First-principles data

AM05 predicts that Au substituting for Ag (next to 2 Ag and 11 Co) in Co5NiAg2 (Cm) (1 in 6) (remark: doubtful: it includes the strain energy of another functional's geometry) has a substitution energy of -0.43 eV.
DFT-r2SCAN gives Ta4Rh5In (P4/mmm) a lattice constant a of 2.892 Å, a lattice constant c of 18.87 Å, a density of 14.23 g/cm³, a mean distance to the nearest neighbour of 2.771 Å and a shortest distance between two atoms of 2.744 Å.
DFT-r2SCAN predicts that the (100) facet of MgNi2Si2 (I4/mmm) (11.4 Å film) has a work function of 4.64 eV.
DFT-r2SCAN gives a gold atom occupying an indium lattice site (AuIn) (4-fold site) in MgLa2Zn4In3 (C222) (1 in 9) a density of states within about 0.4 eV of the Fermi level of 0.428 states/eV per atom.
HSE03 gives a tellurium atom occupying a sulfur lattice site (TeS) in PdAsS (P2_13) (1 in 8) a density of states within about 0.4 eV of the Fermi level of 0.356 states/eV per atom.
DFT-r2SCAN gives a silicon atom occupying an antimony lattice site (SiSb) in Ca3SbBr3 (Pm-3m) (1 in 4) a lattice constant a of 6.067 Å, a mean distance from the doped site to its 6 nearest neighbours of 2.958 Å and a change in volume per atom of -1.693 %.
AM05 gives the (100) surface of NiIn2 (Fddd) (7.9 Å film) a work function of 3.81 eV.
DFT-r2SCAN predicts that Al substituting for Pb in PbSi3 (P-4m2) (1 in 8) has a density of states within about 0.4 eV of the Fermi level of 0.192 states/eV per atom.
r2SCAN+SOC gives La3ZnIn2 (P4/mmm) a density of states within about 0.2 eV of the Fermi level of 0.799 states/eV per atom.
DFT (LDA) gives an indium atom occupying a gallium lattice site (InGa) (site 3 of 7) in Ga7P5Sb2 (Cm) (1 in 21) a calculated gap between filled and empty levels of 0.000 eV.
HISS predicts that the (11-20) facet of ordered GeHf0.5Ti0.5O3 (R3m) (8.4 Å film) has a calculated smallest direct gap of 2.588 eV.
WC gives the (100) facet of CdSn2Te3 (I4/mmm) (4.4 Å film) (remark: doubtful: it includes the strain energy of another functional's geometry) a surface energy of 0.28 J/m2.
DFT-PBEsol gives Sr2Pb (Pnma) a formation energy of -0.58 eV/atom.
DFT-r2SCAN predicts that a gallium atom occupying a platinum lattice site (GaPt) in PtPd3 (P-6m2) (1 in 9) has a lattice constant a of 2.756 Å, a lattice constant c of 9.102 Å, a mean distance from the doped site to its 12 nearest neighbours of 2.739 Å and a change in volume per atom of -0.267 %.
DFT-r2SCAN gives a neutral silver-on-copper antisite defect (AgCu) in AuAgCu2 (Pmmm) (32-atom cell) a mean outward shift of the defect site's first shell of neighbours of 0.052 Å and a largest shift of a host atom of 0.154 Å.
HISS+SOC gives the (100) surface of Ta4CoSi (I422) (9.2 Å film) a density of states within about 0.2 eV of the Fermi level of 0.529 states/eV per atom.
DFT-r2SCAN predicts that a (10-10) film of Mn3Ga (about 9 Å thick, with Al for the outermost Ga) (remark: doubtful) has a density of states within about 0.2 eV of the Fermi level of 0.565 states/eV per atom, a spin polarisation near the Fermi level of -10.96 % and a largest spin moment on one atom of 3.166 μB.
SevenNet-l3i5 (machine-learned potential) gives Sn2HgS3 (I4/mmm) a formation energy of -0.28 eV/atom.
DFT-HSE06 predicts that a neutral barium monovacancy (VBa) (site 1 of 2) in Ba3NiSb2O9 (P-3m1) (30-atom cell, from the pure elements) (remark: doubtful: it includes the strain energy of another functional's geometry) has a formation energy of 10.91 eV.
MACE-MPA-0 (machine-learned potential) predicts that the (11-20) facet of Cr2NbMoN4 (P3m1) (5.6 Å film) has a surface energy of 1.87 J/m2.
r2SCAN+D3(BJ)-ATM gives a neutral tellurium-on-scandium antisite defect (TeSc) (site 2 of 2) in Sc2Bi3SbTe9 (P1) (30-atom cell, from the pure elements) a formation energy of 4.28 eV.
PBEsol+DMFT predicts that a neutral carbon monovacancy (v_C) in VW3CN3 (P3m1) (32-atom cell) has a largest lasting moment of a d shell in the paramagnet of 0.174 μB and a largest instantaneous moment of a d shell of 1.758 μB.
DFT-PBEsol predicts that ScPd7Ge2 (I4/mmm) has a lowest optical phonon at the zone centre (negative if imaginary) of 76.66 cm⁻¹.
DFT-r2SCAN predicts that the (10-10) surface of Mg5Bi (R32) (9.6 Å film) has a density of states within about 0.2 eV of the Fermi level of 0.462 states/eV per atom.